When SrTm2S4 in Pnma is calculated with HSE06 (remark: 4f levels left out), the calculated electronic band gap is 2.73 eV. We ran HSE06 on Rb2KAgF5 in C2/m and found that its calculated electronic band gap is 1.95 eV. When C6H5AgN2S in P2_12_12_1 is calculated with HSE06, the calculated electronic band gap is 3.47 eV. We ran HSE06 on LiSbS2 in R-3 and found that its calculated electronic band gap is 1.93 eV. We ran r2SCAN on Mg2ZnGa2 in Amm2 and found that its calculated electronic band gap is 0.00 eV. We ran HSE06 on Ag3Ni2O4 in P6_3/mmc and found that its calculated electronic band gap is 0.00 eV. When SrCuIrO5 in C2/c is calculated with HSE06, the calculated electronic band gap is 1.09 eV. We ran HSE06 on Cs2RuBr2F4 in Fmmm and found that its calculated electronic band gap is 2.07 eV. When CuFe2InSe4 in I-42m is calculated with HSE06, the calculated electronic band gap is 1.68 eV. When PaOSeCl in R3m is calculated with HSE06, the calculated electronic band gap is 2.16 eV. When MgMnO2 in P2_1/m is calculated with HSE06, the calculated electronic band gap is 3.69 eV. When C6H4Cl2CuN2 in P2_1/c is calculated with HSE06, the calculated electronic band gap is 3.10 eV. When FeH2P3O10 in P2_1/c is calculated with HSE06, the calculated electronic band gap is 4.41 eV. When Cs3GdV2O8 in P-3m1 is calculated with HSE06, the calculated electronic band gap is 4.88 eV. We ran HSE06 on Ba2Sb2O5 in Pnma and found that its calculated electronic band gap is 3.38 eV. When La4Pt3Te in P63/mmc is calculated with r2SCAN, the calculated electronic band gap is 0.00 eV.